DFT results

| Compound | Space group | System | Method | Remark | Result |
|---|---|---|---|---|---|
| Pu3NpK4O8 | R-3m | - | r2SCAN shifted to the HSE06 gap | - | ordinary-ray index of refraction at a wavelength of 589 nm 2.88; real part of the refractive index for E ∥ c at 589 nm 2.04 |
| Ga2Ag3Ca2 | C2/m | - | r²SCAN | metallic, and in good metals electrons carry most of the heat | Pugh ratio (K/G) 2.37; longitudinal sound velocity vL 3.88 km s⁻¹; S-wave velocity VS 2.02 km s⁻¹; mean acoustic wave velocity 2.26 km s⁻¹; Debye temperature θD 242 K; minimum lattice contribution to the thermal conductivity 0.57 W/mK |
| La2Pd5Ga3 | Ibam | - | r²SCAN | - | ε2^inter(3 eV) 10; ε2^inter(5 eV) 6.7 |
| HfTe3 | Cmcm | - | r2SCAN+rVV10 | - | mean Hf Bader volume 14.8 Å^3; mean Te Bader volume 34.5 Å^3 |
| SnSr3N | Pm-3m | - | r2SCAN+rVV10 | - | mean atomic volume 28.3 Å^3/atom |
| Sr3InGa | Cmcm | - | r²SCAN | - | nearest-neighbour bond length d(Sr–Ga) 3.38 Å; nearest-neighbour bond length d(Sr–In) 3.40 Å |
| Zn2Cu3Ni3 | Pmmm | - | r²SCAN | - | real part of the relative permittivity at 633 nm -7.7; imaginary part of the relative permittivity at 633 nm 18 |
| RaU2O7 | I41/amd | - | r²SCAN | - | average QTAIM charge of Ra 1.75 e; average QTAIM charge of U 2.97 e; average QTAIM charge of O -1.10 e |
| Co2VO7P | Cm | - | r2SCAN+U | - | hole effective mass at 3° from [10−1] 5.5 m_e; hole effective mass at 19° from [101] 7.7 m_e; b-axis hole effective mass 13 m_e |
| Au5Cu3 | P4/mmm | - | r²SCAN | - | plasma frequency ωp 8.01 eV; vF,rms 11.6 ×10⁵ m/s; product of resistivity and mean free path 9.23 ×10⁻¹⁶ Ω m²; lowest Drude plasma frequency 7.79 eV; ħω_p (max) 8.12 eV; product of resistivity and electron mean free path along the most favourable axis 8.78 ×10⁻¹⁶ Ω m² |
| Rh2S3 | R-3 | - | r2SCAN+SOC | - | spin-splitting energy ΔE (VB) 0.00 meV; VB spin-splitting coefficient α 0.00 eV Å; spin splitting ΔCB 0.00 meV; conduction-band spin-splitting coefficient α 0.00 eV Å |
| CaSbS2F | P4/nmm | - | r2SCAN+rVV10 | - | ρ 4.03 g/cc |
| Bi2Mg5EuSb2 | P-3m1 | Mössbauer signal from 121Sb nuclei | r2SCAN+rVV10 | - | isomer shift (IS) at the Sb site relative to InSb 1.52 mm/s; signed quadrupole coupling constant (QCC) of Sb -0.31 mm/s; antimony electric field gradient (Vzz) 0.70 ×10²¹ V/m²; η of the EFG at Sb 0.00 |
| Sn4IrRhEu2 | Amm2 | - | r²SCAN | - | plasma frequency ωp 3.46 eV; vF,rms 4.47 ×10⁵ m/s; product of resistivity and mean free path 20.7 ×10⁻¹⁶ Ω m²; lowest Drude plasma frequency 2.88 eV; ħω_p (max) 4.16 eV; product of resistivity and electron mean free path along the most favourable axis 14.5 ×10⁻¹⁶ Ω m² |
| SnMnO4 | I41md | - | r2SCAN+U | - | me* (DOS) 2.8 m_e; effective density of states for electrons at room temperature 1.2e+20 cm^-3; E(next same-spin CB) − E(lowest CB) 0.17 eV; hole effective mass 1.7 m_e; m*_DOS,h 1.6 m_e; effective density of states at the valence band edge at room temperature 5.2e+19 cm^-3 |
| HgCs2O2 | I4/mmm | - | HSE06 | - | theoretical smallest direct band-gap energy Eg,dir 3.59 eV; theoretical band-gap energy (incl. SOC) 3.42 eV; theoretical minimum direct band gap with spin-orbit coupling 3.52 eV |